B4LaMo [Pbam] | r2SCAN shifted to the HSE06 gap | index of refraction along a at a wavelength of 589 nm 3.73 | n_b(589 nm) 4.24 | refractive index at 589 nm for light polarized along c 4.28
Co3MgSb3V2 [Cc], Mössbauer hyperfine parameters of 121Sb | DFT-r2SCAN | average isomer shift relative to InSb 2.86 mm/s